Simulation summary

We ran PBEsol on r2SCAN geometries on the (0001) stacking fault (2,3) in SiC (space group P6₃mc) (6H stacking, Zhdanov indices ordered towards the Si-face side) and found that its step in an electron's potential energy across the fault (going towards the cation face) is 0.043 eV.